Calculated properties

With HSE06 + SOC, we obtain for electrons in rhombohedral LaGaO3 (R-3c) a Seebeck coefficient at 300 K and a carrier concentration of 1e+18 cm⁻³ of -398 μV/K, a Seebeck coefficient at 300 K and a carrier concentration of 1e+19 cm⁻³ of -206 μV/K and a Seebeck coefficient at 300 K and a carrier concentration of 1e+20 cm⁻³ of -66 μV/K.
Calculations on holes in the valence band of SrAlB₃O₇ (Cmme) with HSE06 + SOC yield a Seebeck coefficient at 300 K and a carrier concentration of 1e+18 cm⁻³ of 644 μV/K, a Seebeck coefficient at 300 K and a carrier concentration of 1e+19 cm⁻³ of 447 μV/K, a Seebeck coefficient at 300 K and a carrier concentration of 1e+20 cm⁻³ of 260 μV/K and a Seebeck coefficient at 300 K and a carrier concentration of 1e+21 cm⁻³ of 122 μV/K.
Calculations on electrons in Ag2TiTeO6 (R3) with r2SCAN + SOC yield a Seebeck coefficient at 300 K and a carrier concentration of 1e+18 cm⁻³ of -412 μV/K, a Seebeck coefficient at 300 K and a carrier concentration of 1e+19 cm⁻³ of -222 μV/K, a Seebeck coefficient at 300 K and a carrier concentration of 1e+20 cm⁻³ of -83 μV/K and a Seebeck coefficient at 300 K and a carrier concentration of 1e+21 cm⁻³ of -23 μV/K.
Calculations on n-type carriers in thoreaulite (SnTa₂O₆) with HSE06 + SOC yield a Seebeck coefficient at 300 K and a carrier concentration of 1e+18 cm⁻³ of -717 μV/K, a Seebeck coefficient at 300 K and a carrier concentration of 1e+19 cm⁻³ of -518 μV/K, a Seebeck coefficient at 300 K and a carrier concentration of 1e+20 cm⁻³ of -320 μV/K and a Seebeck coefficient at 300 K and a carrier concentration of 1e+21 cm⁻³ of -120 μV/K.
Calculations on holes in CaWO4 (I41/a) with HSE06 + SOC yield a Seebeck coefficient at 300 K and a carrier concentration of 1e+18 cm⁻³ of 697 μV/K, a Seebeck coefficient at 300 K and a carrier concentration of 1e+19 cm⁻³ of 500 μV/K, a Seebeck coefficient at 300 K and a carrier concentration of 1e+20 cm⁻³ of 311 μV/K and a Seebeck coefficient at 300 K and a carrier concentration of 1e+21 cm⁻³ of 159 μV/K.
Calculations on holes in the valence band of C₁₀H₁₄B₂CdCl₄N₂O₄ (P1̄) with r2SCAN + SOC yield a Seebeck coefficient at 300 K and a carrier concentration of 1e+18 cm⁻³ of 708 μV/K, a Seebeck coefficient at 300 K and a carrier concentration of 1e+19 cm⁻³ of 510 μV/K, a Seebeck coefficient at 300 K and a carrier concentration of 1e+20 cm⁻³ of 311 μV/K and a Seebeck coefficient at 300 K and a carrier concentration of 1e+21 cm⁻³ of 114 μV/K.
Calculations on n-type carriers in YAgSe₂ (P2₁2₁2₁) with r2SCAN + SOC yield a Seebeck coefficient at 300 K and a carrier concentration of 1e+18 cm⁻³ of -573 μV/K, a Seebeck coefficient at 300 K and a carrier concentration of 1e+19 cm⁻³ of -376 μV/K, a Seebeck coefficient at 300 K and a carrier concentration of 1e+20 cm⁻³ of -186 μV/K and a Seebeck coefficient at 300 K and a carrier concentration of 1e+21 cm⁻³ of -50 μV/K.
With r2SCAN + SOC, we obtain for electrons in CsNa2BO3 (Pmmn) a Seebeck coefficient at 300 K and a carrier concentration of 1e+18 cm⁻³ of -387 μV/K, a Seebeck coefficient at 300 K and a carrier concentration of 1e+19 cm⁻³ of -198 μV/K and a Seebeck coefficient at 300 K and a carrier concentration of 1e+20 cm⁻³ of -61 μV/K.